DFT results

Calculations on Ni2AgCu3 (space group Pm) with DFT (PBEsol) yield a D(E) averaged from about 0.2 eV below to about 0.2 eV above E<sub>F</sub> of 0.627 states/eV per atom.
With r2SCAN meta-GGA, we obtain for K2PbCuCl6 (space group Fm-3m) (on the lattice of K2PbCuBr6) (remark: doubtful) a D(E) averaged from about 0.2 eV below to about 0.2 eV above E<sub>F</sub> of 0.339 states/eV per atom.
Calculations on MoN (space group P63mc) (at 10 GPa, started as wurtzite) with r2SCAN meta-GGA yield a D(E) averaged from about 0.2 eV below to about 0.2 eV above E<sub>F</sub> of 0.602 states/eV per atom.
With SCAN, we obtain for FeNiB<sub>2</sub> (space group I-4m2, No. 119) a D(E) averaged from about 0.2 eV below to about 0.2 eV above E<sub>F</sub> of 0.402 states/eV per atom, an electron spin polarization in an energy window around E<sub>F</sub> of 12.63 % and a maximum site-projected spin moment of 1.467 μ_B.
Calculations on SnSiGe<sub>2</sub> (space group P-4m2, No. 115) ((100) in-plane biaxial strain of +1.5%, no out-of-plane cell relaxation) with DFT (PBE) yield a D(E) averaged from about 0.2 eV below to about 0.2 eV above E<sub>F</sub> of 0.037 states/eV per atom, an E<sub>strained</sub> − E<sub>unstrained</sub> of 4.609 meV per atom and an average in-plane stress (σ<sub>xx</sub> + σ<sub>yy</sub>)/2 (tensile > 0) of 1.961 GPa.
With DFT (PBE), we obtain for VNbCB (space group R3m, No. 160) (+2% [0001] uniaxial strain) a D(E) averaged from about 0.2 eV below to about 0.2 eV above E<sub>F</sub> of 0.494 states/eV per atom, an average band velocity magnitude at E<sub>F</sub> of 3.571 10⁵ m/s, an E<sub>strained</sub> − E<sub>unstrained</sub> of 4.029 meV per atom and a σ<sub>uniaxial</sub> (tensile > 0) of 6.605 GPa.
Calculations on Ta<sub>2</sub>NbSe<sub>2</sub>Te<sub>4</sub> (space group Cm, No. 8) (+0.75% [001] uniaxial strain) with PBE+D3(BJ) yield a D(E) averaged from about 0.2 eV below to about 0.2 eV above E<sub>F</sub> of 0.339 states/eV per atom, an E<sub>strained</sub> − E<sub>unstrained</sub> of 0.164 meV per atom and a σ<sub>uniaxial</sub> (tensile > 0) of 0.459 GPa.
With DFT-LDA, we obtain for PtCuSn<sub>2</sub> (space group P-3m1, No. 164) ((0001) in-plane biaxial strain of +1.6%) a D(E) averaged from about 0.2 eV below to about 0.2 eV above E<sub>F</sub> of 0.409 states/eV per atom and an average band velocity magnitude at E<sub>F</sub> of 8.489 10⁵ m/s.
Calculations on HfTiSi2 (space group P21/m) with DFT (PBE) yield a D(E) averaged from about 0.2 eV below to about 0.2 eV above E<sub>F</sub> of 0.277 states/eV per atom.
Calculations on Ba<sub>2</sub>FeNbO<sub>6</sub> (space group P4/mmm, No. 123) (+2.4% [001] uniaxial strain) with r2SCAN meta-GGA (remark: not the ground state) yield a D(E) averaged from about 0.2 eV below to about 0.2 eV above E<sub>F</sub> of 0.160 states/eV per atom, an electron spin polarization in an energy window around E<sub>F</sub> of -61.14 %, a maximum site-projected spin moment of 3.781 μ_B, an E<sub>strained</sub> − E<sub>unstrained</sub> of 3.671 meV per atom and a σ<sub>uniaxial</sub> (tensile > 0) of 3.504 GPa.
Calculations on B2 AuZn (space group Pm-3m) with r2SCAN meta-GGA yield a D(E) averaged from about 0.2 eV below to about 0.2 eV above E<sub>F</sub> of 0.226 states/eV per atom.
With optB86b-vdW, we obtain for GeSb<sub>2</sub>S<sub>4</sub> (space group R-3m, No. 166) ((0001) in-plane biaxial strain of +1%, no out-of-plane cell relaxation) a D(E) averaged from about 0.2 eV below to about 0.2 eV above E<sub>F</sub> of 0.403 states/eV per atom.
Calculations on NbC (space group P-6m2, No. 187) with SCAN yield a D(E) averaged from about 0.2 eV below to about 0.2 eV above E<sub>F</sub> of 0.763 states/eV per atom and an average band velocity magnitude at E<sub>F</sub> of 3.869 10⁵ m/s.
With DFT (PBEsol), we obtain for Mn<sub>2</sub>SSe (space group R-3m, No. 166) ((11-20) in-plane biaxial strain of +2.4%) (remark: not the ground state) a D(E) averaged from about 0.2 eV below to about 0.2 eV above E<sub>F</sub> of 0.589 states/eV per atom, an average band velocity magnitude at E<sub>F</sub> of 4.650 10⁵ m/s, an electron spin polarization in an energy window around E<sub>F</sub> of -15.46 %, a maximum site-projected spin moment of 3.814 μ_B, an E<sub>strained</sub> − E<sub>unstrained</sub> of 6.748 meV per atom and an average in-plane stress (σ<sub>xx</sub> + σ<sub>yy</sub>)/2 (tensile > 0) of 2.786 GPa.
With DFT (PBEsol), we obtain for Cu<sub>5</sub>ZnP<sub>2</sub>BiAs (space group Amm2, No. 38) a D(E) averaged from about 0.2 eV below to about 0.2 eV above E<sub>F</sub> of 0.413 states/eV per atom.
With PBEsol+D3(BJ), we obtain for AgLiCuS<sub>2</sub> (space group I-4m2, No. 119) (under an applied pressure of 8 GPa) a D(E) averaged from about 0.2 eV below to about 0.2 eV above E<sub>F</sub> of 0.512 states/eV per atom.
Calculations on VSnPtSe6 (space group P3m1) (-1% biaxial strain in the (0001) plane) with r2SCAN meta-GGA yield a D(E) averaged from about 0.2 eV below to about 0.2 eV above E<sub>F</sub> of 0.315 states/eV per atom, an electron spin polarization in an energy window around E<sub>F</sub> of 72.47 % and a maximum site-projected spin moment of 1.647 μ_B.
With revTPSS, we obtain for Ga3NPAs (space group P3m1) (on the lattice of Al3NPAs) a D(E) averaged from about 0.2 eV below to about 0.2 eV above E<sub>F</sub> of 0.085 states/eV per atom.
Calculations on CoCuSi2 (space group Pmc21) (+2% biaxial strain in the (001) plane) with WC yield a D(E) averaged from about 0.2 eV below to about 0.2 eV above E<sub>F</sub> of 0.324 states/eV per atom.
Calculations on TiReSe<sub>4</sub> (space group P-6m2, No. 187) with PBE+D3(BJ) yield a D(E) averaged from about 0.2 eV below to about 0.2 eV above E<sub>F</sub> of 0.642 states/eV per atom, an electron spin polarization in an energy window around E<sub>F</sub> of 25.57 % and a maximum site-projected spin moment of 0.410 μ_B.
Calculations on RhIrAl<sub>2</sub> (space group P4/mmm, No. 123) with DFT (PBEsol) yield a D(E) averaged from about 0.2 eV below to about 0.2 eV above E<sub>F</sub> of 0.278 states/eV per atom and an average band velocity magnitude at E<sub>F</sub> of 4.475 10⁵ m/s.
With DFT (PBE), we obtain for BiTe (space group R-3m, No. 166) ((0001) in-plane biaxial strain of -1%) a D(E) averaged from about 0.2 eV below to about 0.2 eV above E<sub>F</sub> of 0.714 states/eV per atom, an E<sub>strained</sub> − E<sub>unstrained</sub> of 1.663 meV per atom and an average in-plane stress (σ<sub>xx</sub> + σ<sub>yy</sub>)/2 (tensile > 0) of -0.589 GPa.
With SCAN, we obtain for AuGaSn (space group I4mm, No. 107) a D(E) averaged from about 0.2 eV below to about 0.2 eV above E<sub>F</sub> of 0.413 states/eV per atom and an average band velocity magnitude at E<sub>F</sub> of 11.33 10⁵ m/s.
With PBE+D3(BJ), we obtain for Fe<sub>2</sub>SeTe (space group P4/nmm, No. 129) a D(E) averaged from about 0.2 eV below to about 0.2 eV above E<sub>F</sub> of 0.707 states/eV per atom, an electron spin polarization in an energy window around E<sub>F</sub> of 19.85 % and a maximum site-projected spin moment of 1.856 μ_B.
Calculations on RhPtCu<sub>6</sub> (space group P-6m2, No. 187) ((10-10) in-plane biaxial strain of -1%) with DFT (PBEsol) yield a D(E) averaged from about 0.2 eV below to about 0.2 eV above E<sub>F</sub> of 0.569 states/eV per atom.
With LDA (VWN), we obtain for Ge3SSe5 (space group P3m1) a D(E) averaged from about 0.2 eV below to about 0.2 eV above E<sub>F</sub> of 0.287 states/eV per atom.
With DFT (PBE), we obtain for YbMn<sub>2</sub>Sb<sub>2</sub> (space group P-3m1, No. 164) ((0001) in-plane biaxial strain of -3%) (remark: doubtful: the average over energy may be far from the value at the Fermi level itself, and can even change the other way) a D(E) averaged from about 0.2 eV below to about 0.2 eV above E<sub>F</sub> of 0.936 states/eV per atom.
Calculations on La<sub>2</sub>FeAlO<sub>6</sub> (space group P4/mmm, No. 123) (under an applied pressure of 12 GPa) with revTPSS yield a D(E) averaged from about 0.2 eV below to about 0.2 eV above E<sub>F</sub> of 0.235 states/eV per atom, an electron spin polarization in an energy window around E<sub>F</sub> of -60.10 % and a maximum site-projected spin moment of 1.941 μ_B.
With DFT (PBE), we obtain for ZrGe2 (space group Fddd) a D(E) averaged from about 0.2 eV below to about 0.2 eV above E<sub>F</sub> of 0.333 states/eV per atom.
Calculations on HfZrTiN<sub>3</sub> (space group P3m1, No. 156) with r2SCAN meta-GGA yield a D(E) averaged from about 0.2 eV below to about 0.2 eV above E<sub>F</sub> of 0.332 states/eV per atom.
With DFT (PBE), we obtain for ZnGeAl (space group P4mm, No. 99) a D(E) averaged from about 0.2 eV below to about 0.2 eV above E<sub>F</sub> of 0.384 states/eV per atom and an average band velocity magnitude at E<sub>F</sub> of 9.991 10⁵ m/s.
Calculations on ScAg<sub>2</sub> (space group I4/mmm, No. 139) with PBEsol+SOC yield a D(E) averaged from about 0.2 eV below to about 0.2 eV above E<sub>F</sub> of 0.414 states/eV per atom and an average band velocity magnitude at E<sub>F</sub> of 5.075 10⁵ m/s.